HSE06 level and multiphonon plus radiative capture, with detailed balance predicts that the magnesium defect in Al16Ga20N36 has a DLTS T_max of 189 K.